Simulation summary

According to ωB97M-V with measured sublimation enthalpies, the reaction 1/2 [Al(CH3)2Cl]2(g) + 1/4 [CuCl]4(g) → Cu(s) + Al(CH3)Cl2(g) + CH3(g) (remark: this method missed its lab check) has a reaction enthalpy ΔH at T = 298 K of 1.41 eV.

At the ωB97M(2) with measured sublimation enthalpies level, the reaction 3 WOF4(g) + 3/2 CH3CH2I(g) → W(s) + 2 WF6(g) + 3 CO(g) + 3 H2(g) + 3/2 HI(g) (remark: the same calculation in ωB97M-V missed its lab check) shows a reaction enthalpy ΔH at T = 298 K of 5.90 eV.

At the ωB97M(2) with measured sublimation enthalpies level, the reaction Rh(cod)Cp(g) + 23/2 O3(g) → Rh(s) + 13 CO2(g) + 17/2 H2O(g) (cod: 1,5-cyclooctadiene) (remark: the same calculation in ωB97M-V missed its lab check) shows a reaction enthalpy ΔH at T = 298 K of -96.15 eV.

According to ωB97M(2) with measured sublimation enthalpies and rev-vdW-DF2's formation energy of the solid, the reaction RuH2(PF3)4(g) + AlH3(N(CH3)3)(g) → RuAl(s) + N(CH3)3(g) + 4 PF3(g) + 5/2 H2(g) (remark: the same calculation in ωB97M-V missed its lab check) has a reaction enthalpy ΔH at T = 298 K of 1.49 eV.

At the ωB97M(2) with measured sublimation enthalpies level, the reaction Ir(cod)Cp(g) + 67/4 O2(g) → Ir(s) + 12 CO2(g) + CO(g) + 17/2 H2O(g) (cod: 1,5-cyclooctadiene) (remark: the same calculation in ωB97M-V missed its lab check) shows a reaction enthalpy ΔH at T = 298 K of -71.49 eV.

According to ωB97M(2) with measured sublimation enthalpies and rev-vdW-DF2's formation energy of the solid, the reaction TiCl₄(g) + 4 Si₂H₆(g) → TiSi₂(s) + 2 SiCl₂(g) + 4 H₂(g) + 4 SiH₄(g) (remark: the same calculation in ωB97M-V missed its lab check) has a reaction enthalpy ΔH at T = 298 K of 1.17 eV.

According to CCSD(T) with measured sublimation enthalpies and rev-vdW-DF2's formation energy of the solid, the reaction MoH2Cp2(g) + 5 SiH2I2(g) → MoSi2(s) + 2 cyclo[CH(SiI3)CHCHCHCH](g) + SiI4(g) + 6 H2(g) has a reaction enthalpy ΔH at T = 298 K of -2.62 eV.

At the ωB97M(2) with measured sublimation enthalpies level, the reaction CoCp2(g) + 20 N2O(g) → Co(s) + 10 CO2(g) + 5 H2(g) + 20 N2(g) (remark: the same calculation in ωB97M-V missed its lab check) shows a reaction enthalpy ΔH at T = 298 K of -59.64 eV.